First-principles data

formula	space group	theory	mean atomic volume [Å³/atom]
Ti2Pt2SnSi	P-4m2, tetragonal	HSE06	18.1